Computed values

tetragonal Ti₃Co₂Cu₂ (I4/mmm, tetragonal) by MACE-MPA-0 (machine-learned potential) → formation energy -0.17 eV/atom
tetragonal Ti₂CoSi₂ (P4/mbm, tetragonal) by HSE12+SOC → theoretical band-gap energy 0.00 eV
rhombohedral TiTa₂VC₃ (R3m, rhombohedral) by r2SCAN → DOS within ~0.2 eV of E_F 0.629 states/eV per atom
CoPt4Ni3 (I4/mmm), at 1.5 GPa by TPSS → DOS within ~0.2 eV of E_F 1.211 states/eV per atom, near-E_F spin polarization -60.05 %, highest spin magnetic moment among all atomic sites 1.935 μ_B
tetragonal CaIr₂Pb₇ (I4/mmm, tetragonal), fixed CaIr₂In₇ cell by PET-OMat-S (machine-learned potential) → shear modulus (VRH average) 23.34 GPa, VRH Young's modulus 65.43 GPa, c11 139.3 GPa, c12 107.8 GPa, c13 95.81 GPa, c33 127.9 GPa
tetragonal Ti₅Nb₄Al (P4/mmm, tetragonal) by PET-OMAD-S (machine-learned potential) → formation energy -0.05 eV/atom
cubic MoF₃ (Pm3̄m, cubic) by HSEsol → highest spin magnetic moment among all atomic sites 2.612 μ_B [expt.: MoF3 (distorted ReO3 type, R-3c): ordered moment 3 μB (for Mo)]
monoclinic Cs₂Hg₂Br₂I₃Cl (Pm, monoclinic), uniaxial [001] strain of +1.6% by GW (G₀W₀@HSE06) (remark: doubtful: the cell may not be fully relaxed) → theoretical minimum direct band gap 4.378 eV